First-principles data

Ni<sub>2</sub>AuIn (P4/mmm) was studied in rMS-RPBEl (remark: doubtful: the average over energy may be far from the value at the Fermi level itself, and can even change the other way), where its density of states N(E) averaged over approximately E<sub>F</sub> ± 0.4 eV equals 0.614 states/eV per atom.
A neutral missing tantalum atom (15-fold site) in Ta<sub>4</sub>V<sub>3</sub> (P6/mmm) (28-atom cell) was studied in TM, where its density of states N(E) averaged over approximately E<sub>F</sub> ± 0.4 eV equals 1.121 states/eV per atom.
Oxygen-site fluorine in barium ruthenate (P6<sub>3</sub>mc) (8.33% F) was studied in r2SCAN+SOC (remark: doubtful: the cells may differ in a second way, such as a distortion that only some of them made, so their differences needn't come from the stated change), where its density of states N(E) averaged over approximately E<sub>F</sub> ± 0.4 eV equals 0.499 states/eV per atom.
B2 cobalt monosilicide was studied in DFT (PBEsol), where its density of states N(E) averaged over approximately E<sub>F</sub> ± 0.4 eV equals 0.697 states/eV per atom, its spin polarization near E<sub>F</sub> equals -34.82 % and its maximum local spin moment equals 0.476 Bohr magnetons.
Ir substituting for Pt (next to 2 Ag and 10 Pt) in Pt13Ag3 (P-6m2) (1 in 26) was studied in hybrid DFT (HSE06), where its density of states N(E) averaged over approximately E<sub>F</sub> ± 0.4 eV equals 0.706 states/eV per atom.
Pd<sub>5</sub>AuInBi (Immm) was studied in DFT (r2SCAN) (remark: doubtful), where its density of states N(E) averaged over approximately E<sub>F</sub> ± 0.4 eV equals 0.408 states/eV per atom.
Within BEEF-vdW, Mg<sub>2</sub>PbCu<sub>2</sub>In<sub>2</sub> (C2/m) is found to have a density of states N(E) averaged over approximately E<sub>F</sub> ± 0.4 eV of 0.365 states/eV per atom.
Within DFT (r2SCAN), Sc<sub>5</sub>Te<sub>2</sub> (Cmcm) is found to have a density of states N(E) averaged over approximately E<sub>F</sub> ± 0.4 eV of 0.965 states/eV per atom.
Tin-site iridium in NiAs-type AuSn (1 in 16) was studied in hybrid DFT (HSE06), where its density of states N(E) averaged over approximately E<sub>F</sub> ± 0.4 eV equals 0.339 states/eV per atom.
Aluminum-site antimony (next to 3 C) in Al<sub>8</sub>C<sub>3</sub>N<sub>4</sub> (R-3m) (1 in 24) was studied in DFT (r2SCAN), where its density of states N(E) averaged over approximately E<sub>F</sub> ± 0.4 eV equals 0.103 states/eV per atom.
Within DFT (r2SCAN), neutral copper in an interstitial position in Ca<sub>6</sub>FeN<sub>5</sub> (P6<sub>3</sub>/mcm) (24-atom cell) is found to have a density of states N(E) averaged over approximately E<sub>F</sub> ± 0.4 eV of 0.183 states/eV per atom, a spin polarization near E<sub>F</sub> of 84.61 %, a total spin magnetic moment of the cell of 5 Bohr magnetons and a maximum local spin moment of 1.954 Bohr magnetons.
Selenium-site bismuth in Cu<sub>3</sub>AsSe<sub>4</sub> (I-42m) (1 in 16) was studied in SOGGA, where its density of states N(E) averaged over approximately E<sub>F</sub> ± 0.4 eV equals 0.397 states/eV per atom.
Within HSE03, platinum-site nickel in Cr3Si-type Nb<sub>3</sub>Pt (12.5% Ni) (remark: doubtful: the average over energy may be far from the value at the Fermi level itself, and can even change the other way) is found to have a density of states N(E) averaged over approximately E<sub>F</sub> ± 0.4 eV of 0.913 states/eV per atom.
Within DFT (r2SCAN), La<sub>2</sub>ZrRh<sub>4</sub>Sb<sub>3</sub> (P-4m2) is found to have a density of states N(E) averaged over approximately E<sub>F</sub> ± 0.4 eV of 0.692 states/eV per atom.
Ti substituting for V in A15 V3Pd (Pm-3n) (1 in 24) was studied in DFT (PBEsol), where its density of states N(E) averaged over approximately E<sub>F</sub> ± 0.4 eV equals 1.305 states/eV per atom.
Gold-site platinum in SrCaAuSi<sub>3</sub> (Fmmm) (1 in 4) was studied in DFT (r2SCAN), where its density of states N(E) averaged over approximately E<sub>F</sub> ± 0.4 eV equals 0.247 states/eV per atom.
Within DFT (PBEsol), CrCu<sub>7</sub> (Fm-3m) is found to have a density of states N(E) averaged over approximately E<sub>F</sub> ± 0.4 eV of 0.394 states/eV per atom, a spin polarization near E<sub>F</sub> of 0.46 % and a maximum local spin moment of 3.234 Bohr magnetons.
Within vdW-DF, Zr<sub>2</sub>WMoS<sub>8</sub> (Pm) is found to have a density of states N(E) averaged over approximately E<sub>F</sub> ± 0.4 eV of 0.566 states/eV per atom.
Nickel-site silver (site 1 of 4) in Fe<sub>6</sub>PtPdNi<sub>4</sub> (P4mm) (25% Ag) was studied in DFT (PBEsol), where its density of states N(E) averaged over approximately E<sub>F</sub> ± 0.4 eV equals 0.826 states/eV per atom, its spin polarization near E<sub>F</sub> equals -50.61 %, its total spin magnetic moment of the cell equals 18.93 Bohr magnetons and its maximum local spin moment equals 2.832 Bohr magnetons.
Within optB88-vdW, a neutral missing nickel atom in ZrNiInSe<sub>3</sub> (Cmcm) (36-atom cell) is found to have a density of states N(E) averaged over approximately E<sub>F</sub> ± 0.4 eV of 0.559 states/eV per atom.
Within DFT (PBEsol), yttrium-site calcium in YRu<sub>2</sub>CP (C2/c) (1 in 6) is found to have a density of states N(E) averaged over approximately E<sub>F</sub> ± 0.4 eV of 0.384 states/eV per atom.
Within BEEF-vdW, InGaP<sub>2</sub> (P4/mmm) is found to have a density of states N(E) averaged over approximately E<sub>F</sub> ± 0.4 eV of 0.493 states/eV per atom and an enthalpy of mixing ΔH<sub>mix</sub> from the Fm-3m end members InP and GaP of 46.69 meV/atom.
ZrRuPdGa (I-4m2) was studied in r2SCAN+rVV10, where its density of states N(E) averaged over approximately E<sub>F</sub> ± 0.4 eV equals 0.314 states/eV per atom.
Within DFT (PBEsol), CoPt<sub>3</sub>Al<sub>4</sub> (R3) is found to have a density of states N(E) averaged over approximately E<sub>F</sub> ± 0.4 eV of 0.537 states/eV per atom, a Voigt–Reuss–Hill shear modulus of 70.77 GPa, a Young's modulus (Voigt–Reuss–Hill average) of 189.3 GPa, a max. Γ phonon freq. (computed cell) of 372.5 1/cm, an enthalpy of mixing ΔH<sub>mix</sub> from the P213 end members PtAl and CoAl of 25.68 meV/atom and a ν<sub>H</sub> of 0.337.
Si substituting for C in hexagonal WC (P-6m2) (5.56% Si) was studied in hybrid DFT (HSE06), where its density of states N(E) averaged over approximately E<sub>F</sub> ± 0.4 eV equals 0.112 states/eV per atom.
In substituting for Ge (3-fold site) in Ca3Pt2Rh2Ge4 (C2/m) (1 in 12) was studied in r2SCAN+SOC, where its density of states N(E) averaged over approximately E<sub>F</sub> ± 0.4 eV equals 0.387 states/eV per atom.
Within DFT (r2SCAN), zirconium-site hafnium (7-fold site) in Zr<sub>5</sub>Sn<sub>4</sub> (P6<sub>3</sub>/mcm) (1 in 20) is found to have a density of states N(E) averaged over approximately E<sub>F</sub> ± 0.4 eV of 0.546 states/eV per atom.
Mg<sub>2</sub>HfPb (P4/mmm) was studied in rMGGAC, where its density of states N(E) averaged over approximately E<sub>F</sub> ± 0.4 eV equals 0.429 states/eV per atom.
Within r2SCAN+D3(BJ), HfZrI2Br2Cl2 (C2) (remark: doubtful) is found to have a density of states N(E) averaged over approximately E<sub>F</sub> ± 0.4 eV of 0.463 states/eV per atom.
Rhodium-site silver (site 2 of 2) in Ir<sub>5</sub>Rh<sub>3</sub> (P4/mmm) (8.33% Ag) was studied in DFT (r2SCAN), where its density of states N(E) averaged over approximately E<sub>F</sub> ± 0.4 eV equals 1.073 states/eV per atom.
Ge substituting for C (site 1 of 2) in Ta4InC3 (P63/mmc) (16.7% Ge) was studied in r2SCAN+rVV10, where its density of states N(E) averaged over approximately E<sub>F</sub> ± 0.4 eV equals 0.399 states/eV per atom.
A neutral missing aluminum atom (next to 5 Al, 1 Cu and 4 Pt) in Pt<sub>2</sub>CuAl<sub>3</sub> (P-4m2) (24-atom cell) was studied in DFT (r2SCAN), where its density of states N(E) averaged over approximately E<sub>F</sub> ± 0.4 eV equals 0.371 states/eV per atom.